the reaction AlCl* + H* → Al* + HCl* on Al-terminated RuAl(100) | harmonic transition-state theory on rev-vdW-DF2 (remark: this method missed its lab check on barriers; the path may rise further; only an estimate, as no saddle converged) | log10 k_fwd (s⁻¹ per site, unit coverages) at 200 °C: -4.6 | log10 k_fwd (s⁻¹ per site, unit coverages) at 300 °C: -1.3 | log10 k_fwd (s⁻¹ per site, unit coverages) at 400 °C: 1.0
decomposition of surface-bound SiCl3CH3 to SiCl2CH3* and Cl* on Ru/Si-terminated CsCl-type RuSi (110) | harmonic transition-state theory on rev-vdW-DF2 (remark: this method missed its lab check on barriers; DFT didn't follow the whole path) | log10 k_fwd (s⁻¹) at 200 °C: 5.0 | log10 k_fwd (s⁻¹) at 300 °C: 6.2 | log10 k_fwd (s⁻¹) at 400 °C: 7.1 | base-10 logarithm of the per-site reverse rate constant in s⁻¹ at 300 °C and unit coverages: -0.9 | base-10 logarithm of the reactive sticking coefficient at 300 °C: -6.1
the reaction TiCl4* + SiCl3* → TiCl3* + SiCl4* on Si-terminated C49-TiSi2(021) (axes a < c < b) | harmonic transition-state theory on rev-vdW-DF2 (remark: this method missed its lab check on barriers; the path may rise further; only an estimate, as no saddle converged; further bonds break past the saddle) | log10 k_fwd (s⁻¹ per site, unit coverages) at 200 °C: 11.8 | log10 k_fwd (s⁻¹ per site, unit coverages) at 300 °C: 11.9 | log10 k_fwd (s⁻¹ per site, unit coverages) at 400 °C: 11.9
splitting of chemisorbed Rh(CH2CHCH) into a rhodium adatom and adsorbed CH2CHCH on Rh(211) | harmonic transition-state theory on rev-vdW-DF2 (remark: this method missed its lab check on barriers; the saddle has no imaginary mode on a rigid slab) | log10 k_fwd (s⁻¹) at 200 °C: 8.4 | log10 k_fwd (s⁻¹) at 300 °C: 9.1 | log10 k_fwd (s⁻¹) at 400 °C: 9.6 | base-10 logarithm of the per-site reverse rate constant in s⁻¹ at 300 °C and unit coverages: 10.7
splitting of chemisorbed CH3CH(CH3)NCHC into adsorbed CH3C(CH3)NCHC and a hydrogen adatom on Si-terminated CoSi2(111) | harmonic transition-state theory on rev-vdW-DF2 (remark: this method missed its lab check on barriers) | log10 k_fwd (s⁻¹) at 200 °C: 1.4 | log10 k_fwd (s⁻¹) at 300 °C: 3.3 | log10 k_fwd (s⁻¹) at 400 °C: 4.7 | base-10 logarithm of the per-site reverse rate constant in s⁻¹ at 300 °C and unit coverages: 5.3
reaction AlH(dmap)* → AlH* + dmap* on Al-terminated θ-CuAl2(001), dmap: 1-dimethylamino-2-propoxide | harmonic transition-state theory on rev-vdW-DF2 (remark: this method missed its lab check on barriers; DFT didn't follow the whole path) | log10 k_fwd (s⁻¹) at 200 °C: 0.5 | log10 k_fwd (s⁻¹) at 300 °C: 2.6 | log10 k_fwd (s⁻¹) at 400 °C: 4.1 | base-10 logarithm of the per-site reverse rate constant in s⁻¹ at 300 °C and unit coverages: 3.5
the reaction Si2H6* → 2 SiH3* on Si-terminated ZrSi2(021) (axes c < a < b) | harmonic transition-state theory on rev-vdW-DF2 (remark: this method missed its lab check on barriers; a pose with a barely broken bond is lower; DFT didn't follow the whole path) | log10 k_fwd (s⁻¹) at 200 °C: 11.3 | log10 k_fwd (s⁻¹) at 300 °C: 11.5 | log10 k_fwd (s⁻¹) at 400 °C: 11.7
elementary step WO(CH3)F3* + * → WOF3* + CH3* on W(110) | harmonic transition-state theory on r2SCAN+rVV10//rev-vdW-DF2 (remark: the same calculation in rev-vdW-DF2 missed its lab check on barriers) | log10 k_fwd (s⁻¹) at 200 °C: 8.1 | log10 k_fwd (s⁻¹) at 300 °C: 9.1 | log10 k_fwd (s⁻¹) at 400 °C: 9.7 | base-10 logarithm of the per-site reverse rate constant in s⁻¹ at 300 °C and unit coverages: -1.2
CHNH* → CH* + NH* on Al-terminated Al3Ta(110) | harmonic transition-state theory on RPBE//rev-vdW-DF2 | log10 k_fwd (s⁻¹) at 200 °C: 2.1 | log10 k_fwd (s⁻¹) at 300 °C: 3.9 | log10 k_fwd (s⁻¹) at 400 °C: 5.3 | base-10 logarithm of the per-site reverse rate constant in s⁻¹ at 300 °C and unit coverages: -1.1
dissociation of adsorbed CH3CH2CH2C into adsorbed CH3CH2CHC and H on Mo(110) | harmonic transition-state theory on optB88-vdW//rev-vdW-DF2 (remark: the same calculation in rev-vdW-DF2 missed its lab check on barriers) | log10 k_fwd (s⁻¹) at 200 °C: 9.4 | log10 k_fwd (s⁻¹) at 300 °C: 10.0 | log10 k_fwd (s⁻¹) at 400 °C: 10.5 | base-10 logarithm of the per-site reverse rate constant in s⁻¹ at 300 °C and unit coverages: 7.6
cyclo[CCCH2CH2CHCHCH2CH]* + O* → cyclo[CCCH2CH2CCHCH2CH]* + OH* on Ru(0001) | harmonic transition-state theory on rev-vdW-DF2 (remark: this method missed its lab check on barriers) | log10 k_fwd (s⁻¹ per site, unit coverages) at 200 °C: -0.6 | log10 k_fwd (s⁻¹ per site, unit coverages) at 300 °C: 1.9 | log10 k_fwd (s⁻¹ per site, unit coverages) at 400 °C: 3.6 | base-10 logarithm of the per-site reverse rate constant in s⁻¹ at 300 °C and unit coverages: 6.0
the reaction SiH2OH* → SiHOH* + H* on Si-terminated Mo3Si(110) | harmonic transition-state theory on rev-vdW-DF2 (remark: this method missed its lab check on barriers) | log10 k_fwd (s⁻¹) at 200 °C: 11.9 | log10 k_fwd (s⁻¹) at 300 °C: 12.2 | log10 k_fwd (s⁻¹) at 400 °C: 12.3
surface dissociation step CH3CH* + * → CH3C* + H* on Al/Sc-terminated Al3Sc(111) | harmonic transition-state theory on rev-vdW-DF2 (remark: this method missed its lab check on barriers) | log10 k_fwd (s⁻¹) at 200 °C: 1.4 | log10 k_fwd (s⁻¹) at 300 °C: 3.6 | log10 k_fwd (s⁻¹) at 400 °C: 5.1 | base-10 logarithm of the per-site reverse rate constant in s⁻¹ at 300 °C and unit coverages: 7.2
dissociation step *cyclo[CH2CH2CHCHCH] → *CpH + *H on the (110) surface of IrAl (Al/Ir-terminated) | harmonic transition-state theory on RPBE//rev-vdW-DF2 | log10 k_fwd (s⁻¹) at 200 °C: 8.1 | log10 k_fwd (s⁻¹) at 300 °C: 9.1 | log10 k_fwd (s⁻¹) at 400 °C: 9.8 | base-10 logarithm of the per-site reverse rate constant in s⁻¹ at 300 °C and unit coverages: 3.8
the reaction Al(CH3)2ClF* → Al(CH3)ClF* + CH3* on Al/Rh-terminated RhAl(110) | harmonic transition-state theory on r2SCAN+rVV10//rev-vdW-DF2 (remark: the same calculation in rev-vdW-DF2 missed its lab check on barriers; an earlier saddle may be higher) | log10 k_fwd (s⁻¹) at 200 °C: 10.3 | log10 k_fwd (s⁻¹) at 300 °C: 10.5 | log10 k_fwd (s⁻¹) at 400 °C: 10.6 | base-10 logarithm of the per-site reverse rate constant in s⁻¹ at 300 °C and unit coverages: 6.4
elementary step Al(C2H5)2* + CoCl2* → Al(C2H5)2Cl* + CoCl* on Al/Co-terminated CoAl(110) | harmonic transition-state theory on optB88-vdW//rev-vdW-DF2 (remark: the same calculation in rev-vdW-DF2 missed its lab check on barriers; the saddle has no imaginary mode on a rigid slab; close to its periodic image, so may depend on the cell's size; the saddle is only one stage's, and another may be higher; the barrier may be too low, as DFT didn't follow the whole path; DFT didn't follow the whole path) | log10 k_fwd (s⁻¹ per site, unit coverages) at 200 °C: 9.2 | log10 k_fwd (s⁻¹ per site, unit coverages) at 300 °C: 9.9 | log10 k_fwd (s⁻¹ per site, unit coverages) at 400 °C: 10.4
reaction Ta(N(CH3)2)(NH)* → Ta(N(CH3)2)N* + H* on N-terminated ε-TaN(10-11) | harmonic transition-state theory on optB88-vdW//rev-vdW-DF2 (remark: the same calculation in rev-vdW-DF2 missed its lab check on barriers) | log10 k_fwd (s⁻¹) at 200 °C: 6.6 | log10 k_fwd (s⁻¹) at 300 °C: 7.9 | log10 k_fwd (s⁻¹) at 400 °C: 8.9 | base-10 logarithm of the per-site reverse rate constant in s⁻¹ at 300 °C and unit coverages: -0.1
surface reaction NO(ads) → N(ads) + O(ads) on hexagonal MoSi2(10-11) with Si termination | harmonic transition-state theory on RPBE//rev-vdW-DF2 | log10 k_fwd (s⁻¹) at 200 °C: 12.3 | log10 k_fwd (s⁻¹) at 300 °C: 12.4 | log10 k_fwd (s⁻¹) at 400 °C: 12.5 | base-10 logarithm of the per-site reverse rate constant in s⁻¹ at 300 °C and unit coverages: -9.6
dissociation of adsorbed CH3CH(CH3)NCHCNC(CH2)CH2 into adsorbed CH3CH(CH2)NCHCNC(CH2)CH2 and H on Ni(111) | harmonic transition-state theory on rev-vdW-DF2 (remark: this method missed its lab check on barriers) | log10 k_fwd (s⁻¹) at 200 °C: 5.8 | log10 k_fwd (s⁻¹) at 300 °C: 6.9 | log10 k_fwd (s⁻¹) at 400 °C: 7.8 | base-10 logarithm of the per-site reverse rate constant in s⁻¹ at 300 °C and unit coverages: 7.6
reaction cyclo[C(CHCH)CCCHCH]* → cyclo[C(CH)CCCHCH]* + CH* on Si-terminated NiSi2(111) | harmonic transition-state theory on r2SCAN+rVV10//rev-vdW-DF2 (remark: the same calculation in rev-vdW-DF2 missed its lab check on barriers; the surface itself rearranges) | log10 k_fwd (s⁻¹) at 200 °C: -7.6 | log10 k_fwd (s⁻¹) at 300 °C: -4.2 | log10 k_fwd (s⁻¹) at 400 °C: -1.8 | base-10 logarithm of the per-site reverse rate constant in s⁻¹ at 300 °C and unit coverages: 9.2
reaction H2O* + I* → HI* + OH* on the Al/Ni-terminated NiAl(110) surface | harmonic transition-state theory on rev-vdW-DF2 (remark: this method missed its lab check on barriers) | log10 k_fwd (s⁻¹ per site, unit coverages) at 200 °C: 0.8 | log10 k_fwd (s⁻¹ per site, unit coverages) at 300 °C: 2.7 | log10 k_fwd (s⁻¹ per site, unit coverages) at 400 °C: 4.1 | base-10 logarithm of the per-site reverse rate constant in s⁻¹ at 300 °C and unit coverages: 10.0
bond scission in CHNH* to give CH* and NH* on a β-Mo2N(001) slab terminated by Mo and N atoms | harmonic transition-state theory on optB88-vdW//rev-vdW-DF2 (remark: the same calculation in rev-vdW-DF2 missed its lab check on barriers) | log10 k_fwd (s⁻¹) at 200 °C: -4.1 | log10 k_fwd (s⁻¹) at 300 °C: -1.0 | log10 k_fwd (s⁻¹) at 400 °C: 1.2 | base-10 logarithm of the per-site reverse rate constant in s⁻¹ at 300 °C and unit coverages: -9.3
the reaction SiHN(CH3)2* → N(CH3)2* + SiH* on Si-terminated MnP-type RhSi(011) (axes b < a < c) | harmonic transition-state theory on rev-vdW-DF2 (remark: this method missed its lab check on barriers) | log10 k_fwd (s⁻¹) at 200 °C: 8.1 | log10 k_fwd (s⁻¹) at 300 °C: 9.1 | log10 k_fwd (s⁻¹) at 400 °C: 9.8 | base-10 logarithm of the per-site reverse rate constant in s⁻¹ at 300 °C and unit coverages: 12.0
the reaction CH3N(C)CH3* → CH3N(C)CH2* + H* on Co(0001) | harmonic transition-state theory on rev-vdW-DF2 (remark: this method missed its lab check on barriers) | log10 k_fwd (s⁻¹) at 200 °C: 0.6 | log10 k_fwd (s⁻¹) at 300 °C: 2.6 | log10 k_fwd (s⁻¹) at 400 °C: 4.0 | base-10 logarithm of the per-site reverse rate constant in s⁻¹ at 300 °C and unit coverages: 7.0